First-principles data

Task: estimate the DFT (r2SCAN) result for the (103) tetragonal Nb₃Au₂ surface [I4/mmm, tetragonal] (top layer a half layer of Nb, then Nb and Au).
Answer: direction-averaged surface stress (tensile positive) 2.0 N/m

Q: What does DFT (r2SCAN) give for the (001) surface of EuCo2As2 [I4/mmm] (ending in half a plane of Eu over As)?
A: The direction-averaged surface stress (tensile positive) is 1.0 N/m.

Task: estimate the DFT (r2SCAN) result for the (001) surface of TiAsSe [Immm] (ending in Se over Ti).
Answer: direction-averaged surface stress (tensile positive) 0.9 N/m

Q: What does DFT (r2SCAN) give for the (112̄) monoclinic LaGaTiO₅ surface [C2/c, monoclinic] (top layer O, then O and O)?
A: The direction-averaged surface stress (tensile positive) is -0.4 N/m.

Task: estimate the r2SCAN+rVV10 result for the (102) orthorhombic PbYb₂S₄ surface [Pnma, orthorhombic] (top layer Pb₂S, then S).
Answer: direction-averaged surface stress (tensile positive) 1.0 N/m

Q: What does DFT (r2SCAN) give for the (001) tetragonal SrCu₂As₂ surface [I4/mmm, tetragonal] (top layer a half layer of Sr, then As)?
A: The direction-averaged surface stress (tensile positive) is 0.6 N/m.

Q: What does DFT (r2SCAN) give for the (110) cubic perovskite rubidium cadmium trifluoride surface (top layer a half layer of F, then RbCdF)?
A: The direction-averaged surface stress (tensile positive) is 0.3 N/m.

Task: estimate the DFT (r2SCAN) result for the (001) monoclinic Zr₈C₂N₃ surface [C2/m, monoclinic] (top layer a half layer of N, then Zr).
Answer: direction-averaged surface stress (tensile positive) -1.0 N/m

Task: estimate the DFT (r2SCAN) result for the (010) orthorhombic GdRhIn₂ surface [Cmcm, orthorhombic] (top layer Gd, then 2 In).
Answer: direction-averaged surface stress (tensile positive) 1.2 N/m

Q: What does DFT (r2SCAN) give for the (0001) surface of Sc6O [P-31m] (ending in 3 Sc over O)?
A: The direction-averaged surface stress (tensile positive) is 1.0 N/m.

Task: estimate the DFT (r2SCAN) result for the (10-10) surface of LaScGa2Al2 [P-3m1] (ending in half a plane of LaSc over GaAl).
Answer: direction-averaged surface stress (tensile positive) 0.9 N/m

Q: What does DFT (r2SCAN) give for the (010) orthorhombic Ti₃GeN surface [Cmcm, orthorhombic] (top layer Ge, then 2 Ti)?
A: The direction-averaged surface stress (tensile positive) is 1.2 N/m.

Q: What does DFT (r2SCAN) give for the (11-21) surface of LaAg3Al2 [P6/mmm] (ending in half a plane of Ag over LaAg2Al2)?
A: The direction-averaged surface stress (tensile positive) is 1.5 N/m.

Task: estimate the DFT (r2SCAN) result for the (101) orthorhombic SrPdGa₃ surface [Cmcm, orthorhombic] (top layer Ga, then SrPdGa).
Answer: direction-averaged surface stress (tensile positive) 1.0 N/m

Task: estimate the DFT (r2SCAN) result for the (100) wurtzite-derived Mg₂SbN₃ surface (top layer Mg, then N).
Answer: direction-averaged surface stress (tensile positive) 0.2 N/m

Q: What does DFT (r2SCAN) give for a (101̄0) slab of trigonal ytterbium oxide selenide (Yb₂O₂Se) [P3̄m1, trigonal] (top layer a half layer of Se, then YbO)?
A: The direction-averaged surface stress (tensile positive) is 0.1 N/m.

Q: What does r2SCAN+rVV10 give for a (110) slab of monoclinic tellurium (Te) [C2/m, monoclinic] (top layer Te, then Te and Te)?
A: The direction-averaged surface stress (tensile positive) is 0.6 N/m.

Q: What does r2SCAN+rVV10 give for a (331) slab of cubic rubidium hexabromoantimonate(IV) (Rb₂SbBr₆) [Fm3̄m, cubic] (top layer 2 Br (out of RbBr₃), then RbBr (out of RbBr₃) and Sb)?
A: The direction-averaged surface stress (tensile positive) is 0.0 N/m.

Q: What does DFT (r2SCAN) give for the (111) orthorhombic SrCaCuSi₃ surface [Fmmm, orthorhombic] (top layer 2 Si, then SrCa)?
A: The direction-averaged surface stress (tensile positive) is 0.7 N/m.

Q: What does DFT (r2SCAN) give for the (101) tetragonal Ca₃PdAg₂ surface [P4/mmm, tetragonal] (top layer CaAg, then CaPd)?
A: The direction-averaged surface stress (tensile positive) is -0.1 N/m.

Q: What does r2SCAN+rVV10 give for the (010) orthorhombic Hg₄SeS₃ surface [Pmn2₁, orthorhombic] (top layer Hg₂SeS, then Hg₂S₂)?
A: The direction-averaged surface stress (tensile positive) is 0.4 N/m.

Q: What does r2SCAN+rVV10 give for the (010) orthorhombic HgZn₃Te₄ surface [Pmn2₁, orthorhombic] (top layer HgZnTe, then Te)?
A: The direction-averaged surface stress (tensile positive) is 0.2 N/m.

Task: estimate the DFT (r2SCAN) result for the (110) tetragonal Ti₅RhSb₂ surface [I4/mcm, tetragonal] (top layer a half layer of Ti₂Sb₂, then 2 Ti).
Answer: direction-averaged surface stress (tensile positive) 1.5 N/m

Q: What does r2SCAN+U give for the (100) cubic Tl₄SrMn₃F₁₂ surface [Im3̄m, cubic] (top layer a half layer of Tl₄F₂, then F)?
A: The direction-averaged surface stress (tensile positive) is 0.5 N/m.